tetragonal NaAgGa2S4 (I-4, tetragonal), neutral V(Ga) (site 1 of 2), 32-atom supercell; MGGAC; total spin magnetic moment of the cell 2.959 Bohr magnetons; highest spin moment of any atom 0.320 Bohr magnetons
orthorhombic Ti4AgCu3Al4 (Amm2, orthorhombic), neutral Al(Ti) (next to 1 Ag, 5 Al, 6 Cu and 4 Ti), 36-atom supercell; HSE12 (remark: doubtful); total spin magnetic moment of the cell 16.26 Bohr magnetons